First-principles data

rev-vdW-DF2 run on Hg2SSe (space group P-4m2), on the lattice of Cd2SSe finished: calculated E_gap = 0.00 eV
PBEsol run on Mn2OS (space group P-4m2) finished: magnetic moment per atom = 0.00 μB per atom
HSE06@PBE run on Ge2SeTe (space group R-3m) finished: calculated E_gap = 0.44 eV
PET-OMat-S (machine-learned potential) run on PtPd2NiSi4 (space group Pm), -1.6% biaxial strain in the (001) plane finished: total energy per atom referenced to zero strain = 4.818 meV/atom, average of the two in-plane principal stresses (tension taken as positive) = -3.387 GPa
PBE run on SrCaCo2O5 (space group Pmmm) finished: density of states within about 0.2 eV of the Fermi energy = 0.632 states/eV per atom, DOS spin polarization near EF = -84.80 %, largest local magnetic moment (spin contribution) = 2.112 μB
PBEsol run on B2 NiAl (space group Pm-3m), +2% uniaxial strain along [111], other dimensions held finished: density of states within about 0.2 eV of the Fermi energy = 0.413 states/eV per atom, Fermi-surface average of vF = 7.381 10⁵ m/s, total energy per atom referenced to zero strain = 4.585 meV/atom, axial stress under uniaxial loading (tensile positive) = 6.262 GPa
LDA run on W2GeSi3 (space group Cm) (remark: doubtful: it includes the strain energy of another functional's geometry) finished: enthalpy of formation = -0.31 eV per atom
MS2 run on Ba2VNbO6 (space group P4/mmm), -1.5% uniaxial strain along [001] finished: magnetic moment per atom = 0.18 μB per atom
PBE run on Ag2Cu3NiSn2 (space group Amm2), -2% biaxial strain in the (001) plane finished: density of states within about 0.2 eV of the Fermi energy = 0.372 states/eV per atom
PBEsol run on SnGe2SiO8 (space group C2) finished: aggregate shear-wave velocity VS = 2.246 km s⁻¹, ΘD (elastic) = 292.8 K
WC run on K2SnF6 (space group P-3m1) finished: volume = 15.6 A^3/atom
MACE-MPA-0 (machine-learned potential) run on TaNbP2 (space group Pmm2), -1% uniaxial strain along [010] finished: volume = 15.4 A^3/atom